Simulation summary

compound	space group	case	observed	functional	remark	result
AuCd	R-3m	(11-20) facet, 7.5 Å film	-	DFT (PBEsol)	-	mean distance to the nearest neighbour 2.830 Å; distance between the film's outermost nuclei 6.311 Å; shortest distance between two atoms 2.776 Å
hexagonal NTa$_2$	P-31m	-	a = 5.285, c = 4.919 Å (β); NTa2 (hexagonal, P63/mmc): density = 15600 kg/m³	DFT (PBEsol)	-	lattice constant a 5.261 Å; lattice constant c 4.917 Å; density 15.89 g/cm³; mean distance to the nearest neighbour 2.137 Å; shortest distance between two atoms 2.134 Å
Ge$_2$Ru$_2$Th	I4/mmm	(100) facet, 4.2 Å film	-	r2SCAN meta-GGA	-	surface energy 1.76 J/m2
CdIn$_2$O$_6$Zn$_2$	R3m	-	-	HSE06+D3(BJ)	-	calculated widest gap near the Fermi level 1.898 eV; calculated gap between filled and empty levels 1.898 eV
rutile HfO$_2$	-	(001) facet, 6.4 Å film	bulk HfO2 (monoclinic, P21/c): band gap = 6.0 eV (approximate)	r2SCAN meta-GGA	-	calculated band gap 4.90 eV
L12 Ni3Pt	Pm-3m	-	-	LAK	-	density of states within about 0.4 eV of the Fermi level 1.033 states/eV per atom; spin polarisation near the Fermi level -75.18 %; largest spin moment on one atom 0.974 μB
Mo$_3$Si$_8$W	C2/m	$\mathrm{V_{Si}}$[0] (site 4 of 4), 36-atom cell	-	DFT (PBEsol)	-	density of states within about 0.4 eV of the Fermi level 0.334 states/eV per atom
ClNa	-	(110) facet, 14.1 Å film	-	DFT (PBE)	-	mean distance to the nearest neighbour 2.781 Å; distance between the film's outermost nuclei 12.11 Å; shortest distance between two atoms 2.712 Å
alpha-Si3N4	P31c	neutral N vacancy (site 1 of 4), 28-atom cell	-	DFT (PBEsol)	-	net spin moment of the cell 0.999 μB; largest spin moment on one atom 0.199 μB
AlInO$_3$	C2/m	(100) facet, 6.4 Å film	-	SevenNet-l3i5 (machine-learned potential)	-	surface energy 0.35 J/m2
C$_3$Ge$_5$	P-43m	-	-	DFT-LDA	-	shear modulus (Hill average) 114.2 GPa; Young's modulus (Hill average) 271.9 GPa; highest zone-centre vibration of the computed cell 624.9 cm⁻¹; energy of mixing from C and Ge in the Fd-3m structure 607.5 meV/atom; Poisson's ratio (Hill average) 0.191; Vickers hardness (empirical estimate) 17.24 GPa
Nb2AsP	Imm2	(100) surface, 5.0 Å film	-	optB88-vdW	doubtful: it includes the strain energy of another functional's geometry	surface energy 2.51 J/m2
GeO$_8$SiSn$_2$	Cmmm	$\mathrm{V_{O}}$[0] (next to 1 Ge and 2 Sn), 24-atom cell, from the pure elements	-	DFT (PBEsol)	-	formation energy 3.94 eV
Cs$_2$O	R-3m	(11-20) facet, 4.3 Å film	Cs2O (R-3m): electron affinity = 0.6 eV	r2SCAN meta-GGA	-	electron affinity 0.93 eV
S$_2$Ti	P-3m1	isolated sheet, 1 layer	-	optB88-vdW	-	ionization energy 5.86 eV
InSe	-	$\mathrm{Ge_{In}}$ in a sheet, 1 in 24	-	DFT-LDA	doubtful	net spin moment of the cell 0.500 μB; largest spin moment on one atom 0.066 μB
MgO$_3$Zn$_2$	P3m1	$\mathrm{H_{O}}$ (next to 3 Mg and 1 Zn), 1 in 12	-	r2SCAN meta-GGA	-	substitution energy 6.11 eV
N$_2$WZr	P-6m2	-	-	DFT (PBE)	-	volume 12.9 Å³/atom
Zn2TiSnO6	R3	-	-	DFT (PBEsol)	-	formation energy -2.01 eV/atom
orthorhombic AsZn	-	(100) facet, 8.6 Å film	-	DFT (PBE)	-	mean distance to the nearest neighbour 2.456 Å; distance between the film's outermost nuclei 7.875 Å; shortest distance between two atoms 2.421 Å
ClINi	R3m	isolated sheet, 2 layers	-	PBE+D3(BJ)	-	mean distance to the nearest neighbour 2.531 Å; height between the outermost atoms 8.907 Å; mean spacing of the layers 6.082 Å
MgCd5S3Se3	P3m1	neutral O interstitial, 36-atom cell, from the pure elements	-	DFT (PBE)	-	formation energy -0.03 eV
Mo2S3Te	P3m1	neutral Mo-on-Te antisite, 24-atom cell	-	HSE03	-	calculated gap between filled and empty levels 0.000 eV; net spin moment of the cell 2 μB; largest spin moment on one atom 2.008 μB
Al$_5$As$_3$Ga$_6$InSb$_9$	Cm	-	-	DFT (PBEsol)	-	formation energy -0.16 eV/atom